[transition-state theory on r2SCAN+rVV10] single N atom adsorbed on Nb(110) (remark: this method missed its lab check on barriers): rate constant k_hop(25 °C) per path, easiest direction = 1.7e-09 s⁻¹, rate constant k_hop(100 °C) per path, easiest direction = 3.7e-05 s⁻¹, rate constant k_hop(250 °C) per path, easiest direction = 3.4 s⁻¹, rate constant k_hop(400 °C) per path, easiest direction = 1900 s⁻¹
[HSE06] ferroelectric orthorhombic HfO2, (Al_Hf + Al_Hf) complex, charge -1, spin 1/2, about C1 symmetry, nucleus: O with 1 Al at 1.86 Å and 1 Hf at 2.20 Å, with the most spin (remark: this charge is never the stable one; the electron may be partly the host's own): l = 1 component of the spin population in the atom's PAW sphere = 0.605 electrons
[DD-PBE0 on HSE06 geometries] α-Al2O3, (Zn_Al + Cl_O) complex, charge +1, spin 1/2, about C1 symmetry, nucleus: Al with 6 O at 1.82 to 2.01 Å, 1.87 Å from the atom with the most spin (remark: the isotropic part lacks core polarization): a_iso(²⁷Al) = -27.6 MHz, ²⁷Al anisotropic hyperfine constant b (A∥ = a + 2b) = 1.18 MHz
[transition-state theory with Eckart tunneling on PBE0-D3(BJ)//ωB97X-D3(BJ)] the gas-phase ligand exchange Hf(N(CH3)2)3Cp + SiH2Cl2 → Hf(N(CH3)2)2CpCl + SiH2ClN(CH3)2 (remark: not checked against measurements; overstated, as the saddle lies below the reactants): log10 of the high-pressure-limit rate constant (cm³ molecule⁻¹ s⁻¹) at 100 °C = -18.5, log10 of the high-pressure-limit rate constant (cm³ molecule⁻¹ s⁻¹) at 200 °C = -18.3, log10 of the high-pressure-limit rate constant (cm³ molecule⁻¹ s⁻¹) at 300 °C = -18.1, log10 of the high-pressure-limit rate constant (cm³ molecule⁻¹ s⁻¹) at 400 °C = -18.0
[DD-RSH-CAM] O4SnZn2 (P4_122, no. 91), Ti_Zn, 4a site, CN = 6 (O), d_avg = 2.13 Å (remark: this method missed its lab check on levels): zero-phonon line (ZPL) for hole capture at q = +1 = 3.57 eV, structural relaxation energy after a defect of charge +1 captures a hole = 1.17 eV, mean phonon energy of the q → q + 1 hole-capture transition with q = +1 = 72 meV, HR factor S, lower limit (h⁺ capture, charge state +1) = 16.3, classical barrier ΔE_b for non-radiative hole capture in the +1 charge state = 1.23 eV, emission peak energy for radiative hole capture in charge state +1 = 2.40 eV
[HSE06 on r2SCAN geometries] added Nb atom in a-Si3N4, electron chemical potential at midgap (remark: not checked against measurements; a learned potential made the glass; the guest binds to a flaw of the glass in some cells): lowest-energy charge state = 1 e
[r2SCAN+rVV10//rev-vdW-DF2] Co/Si-terminated CoSi2(110) with adsorbed SiHF (remark: the same calculation in rev-vdW-DF2 missed its lab check): ΔE_form with HF, SiH4 and H2 gases as the energy reference = -1.99 eV
[PBEsol] α-cristobalite SiO2(101) slab bearing 4.9 single silanols (≡Si-OH) per square nanometer of surface, band of the Si-O stretch of OH bonded to Si (the lower in wavenumber of 2 such; 2 modes per cell) at the reacting site after the step O-H* + Mo(NMe2)4 → O-Mo(NMe2)3* + HNMe2, 1.6 nm² surface cell (remark: not checked against measurements; the product may have lower forms; rough, from few k-points): integrated IR absorption intensity per cell, summed over both in-plane polarisations = 240 km/mol
[RPBE ΔSCF on r2SCAN+rVV10 geometries] clean (111) surface of rhodium, surface Rh atom (bonded to H and 9 Rh; level with the adsorbate-free surface's top heavy atom; one of 2 alike) beside the adsorbed product of the step OMe* → H2C=O* + H* (earlier: OMe is adsorbed alone), coverage = 1.01/nm2 (remark: the product may have lower forms): Rh 3d5/2 core-level binding energy relative to E_F (calibrated against one experimental peak) = 306.80 eV, Rh 3d5/2 CLS relative to the substrate component = -0.42 eV
[transition-state theory on PBEsol] single Mg adatom at an A step (with a square microfacet) of Pt(111) (remark: the same calculation in r2SCAN+rVV10 missed its lab check on barriers; only a scale, as the barrier is under 3 kT): adatom jump rate per path on the terrace at 250 °C = 2e+11 s⁻¹, adatom jump rate per path on the terrace at 400 °C = 3.8e+11 s⁻¹
[HSE06] an As dangling bond (backed by one Al, one Ga and one In) near the interface of Al2O3 on As-terminated In0.5Ga0.5As(001), 1.1 Å into the In0.5Ga0.5As from interface 1, the upper As-terminated (001) face of In0.5Ga0.5As against Al2O3, total charge 0, reaction: As-H + H′2 → As-H′ + HH′ (remark: one path at one site in one model; an end point may not be fully relaxed; more than one step, with one saddle converged; not checked against measurements): forward activation energy = 0.85 eV, back-reaction barrier, E_b,rev = 0.85 eV
[PBEsol on r2SCAN+rVV10 geometries] slab model of the monoclinic HfO2 (001) surface (P21/c, free-standing, 6 cation layers), (2×1) surface supercell, unpassivated, 2 Lu_Hf + 1 V_O per 53 Å², dopants in the top cation layer (remark: not checked against measurements): E_sol(Lu), bixbyite Lu2O3 consumed, monoclinic HfO2 released = -0.104 eV per Lu, doping-induced change in the vacuum level difference (dopant-side surface minus opposite surface) = -0.41 eV
[LDA + Kubo-Greenwood on PBEsol geometries] amorphous Ni2Si (a-Ni2Si), melt-quench structure, FM start, frozen ions, spin-up and spin-down conductivities added (remark: the same calculation in PBEsol missed its lab check on glasses; a learned potential made the glass): residual electrical resistivity = 121 micro-ohm cm
[r2SCAN] gallium zinc oxide (amorphous, 2 Ga per 1 Zn), Ga atom (bonded to 5 O; 3.45 Å from the defect) at interstitial H (charge +1; as a hydroxyl; nearest metals Ga at 2.4 Å, Ga at 2.5 Å, Zn at 2.5 Å, Ga at 2.6 Å and Ga at 3.4 Å) (remark: such values missed their lab check; a learned potential made the glass; includes a lasting rearrangement of the glass): ⁷¹Ga quadrupole coupling constant (C_Q) = 9.6 MHz, quadrupole asymmetry parameter η = 0.29
[LAK with a full core hole on r2SCAN geometries] amorphous oxide with a metal composition of In:Ga:Zn = 2:3:1, O atom (neighbours In at 2.05 Å (which has 5 O), In at 2.16 Å (5 O), In at 2.17 Å (6 O)), non-defective cell, melt-quench realization 8, spectrum broadened by 1 eV, photon energies calibrated using the experimental ZnO peak (remark: such values missed their lab check; a learned potential made the glass): X-ray absorption onset E_onset at the O K edge (0.25 Mb criterion) = 531.10 eV, spectral centroid E_c of the oxygen K-edge absorption in the range 528 to 548 eV = 537.79 eV, E_peak (O K-edge XAS, peak 1 of 3) = 532.7 eV, O K-edge absorption peak energy (2nd of 3 peaks) = 537.1 eV, O K-edge XAS peak energy E_peak (3rd of 3) = 538.4 eV
[HSE06 + transition-state theory with a kT/h prefactor] near-interface Si dangling bond with three Si back-bonds at Al2O3/Si(001), 0.5 Å into the Si from interface 2, the lower (001) face of Si against Al2O3, total charge 0, reaction: Si-F + H2O → Si-OH + HF (remark: one path at one site in one model; an end point may not be fully relaxed; more than one step, with one saddle converged; not checked against measurements): log₁₀ of the forward reaction rate (s⁻¹) including zero-point energy at 125 °C = -4.3, log₁₀ of the forward reaction rate (s⁻¹) including zero-point energy at 400 °C = 3.0
[transition-state theory on r2SCAN+rVV10] single Ge atom adsorbed on Cu(100) (remark: this method missed its lab check on barriers): rate constant k_hop(25 °C) per path, easiest direction = 1.1 s⁻¹, rate constant k_hop(100 °C) per path, easiest direction = 370 s⁻¹, rate constant k_hop(250 °C) per path, easiest direction = 270000 s⁻¹, rate constant k_hop(400 °C) per path, easiest direction = 1.1e+07 s⁻¹
[r2SCAN] 4H-CSi (P6_3mc, no. 186), (S_C + Mg_Si) complex, minimum-energy configuration at every charge state (remark: not checked against measurements): donor level (0/+1) above E_v = 0.24 eV, pressure coefficient of ε(+1/0) − E_V = 1 meV/GPa, pressure coefficient of E_C − ε(+1/0) = 2 meV/GPa
[HSE06 ΔSCF on r2SCAN geometries] zincblende AsB, (Si_B + C_As) complex, charge 0, atom: As with 3 B at 2.05 to 2.08 Å and 1 Si at 2.33 Å, 2.3 Å from the defect (remark: such values missed their lab check; one k-point can split like atoms by about 0.3 eV): As 3d core-level binding energy shift from the defect-free crystal = 0.14 eV
[LAK on r2SCAN geometries] gallium zinc oxide (amorphous, 1 Ga per 5 Zn), O atom (bonded to 3 Ga; 2.67 Å from the defect) at interstitial H (charge -1; as H on metal; nearest metals Zn at 1.6 Å, Ga at 1.7 Å, Ga at 3.1 Å, Zn at 3.2 Å and Zn at 3.4 Å) (remark: such values missed their lab check; a learned potential made the glass; usually not the lowest form at this charge): electric quadrupole coupling constant C_Q of the O-17 nucleus = 4.77 MHz
[r2SCAN+rVV10] bare silicon (001) surface with a 2×1 reconstruction, band of the As-H stretch of AsH2 bonded to Si (the lower in wavenumber of 2 such; one mode per cell) at the reacting site after the step AsH3(g) → AsH2* + H* (at the two atoms of one dimer (bare Si and bare C)), 2.4 nm² surface cell (remark: the product may have lower forms): harmonic vibrational wavenumber ν̃ = 2132 cm^-1, Morse estimate of the anharmonic vibrational wave number = 2051 cm^-1, ν̃_harm with H replaced by ²H = 1517 cm^-1
[PBEsol on r2SCAN geometries] substitutional Au on the Ta site in amorphous Ta50N32O18, averaged over the different sites (remark: not checked against measurements; a learned potential made the glass; only 1 site gave a value; sites were chosen for an easy hop of the host's atom): vacancy binding energy, E_b, with a neighbouring Ta vacancy (positive if attractive) = -0.52 eV
[r2SCAN] HfO2 (polar orthorhombic Pca2₁) doped with Lu on 6.25% of the cation sublattice and charge-balanced by vacancies on 1.56% of O sites, film constrained in plane to the (001) net of the polar phase, biaxially strained by -2%, own lowest-energy orientation, alloy modeled by one Hf30Lu2O63 SQS (remark: not checked against measurements): pseudocubic short-axis length = 4.940 Å, intermediate pseudocubic lattice parameter = 5.149 Å, long-axis lattice parameter of the pseudocubic cell = 5.276 Å
[RPBE on rescaled r2SCAN geometries] TiSi (Pnma), I migration by the interstitial mechanism, at rest I takes a site of Si and pushes that atom out (remark: not checked against measurements; the lowest interstitial has a host atom off its site, which may take a high barrier to reach; in the undisturbed crystal it would dissolve less, bind to vacancies much more strongly and perhaps move faster; the small cell strains the interstitial, raising its energy; the small cell strains the saddle, raising its energy): migration energy E_m along [100] excluding zero-point energy = 1.87 eV, migration energy E_m along [100] including r2SCAN ZPE = 1.86 eV